First-principles data

IrRhZnGa (No. 216), under biaxial strain of +3% in the (110) plane | r²SCAN | ρ 12.81 g cm⁻³ | ⟨d_NN⟩ 2.576 Å | d_min(Ga–first shell) 2.572 Å | longest Ga–X distance (X = first-shell neighbor) 2.683 Å | lattice strain Δd/d_0 of the (110) planes -2.484 %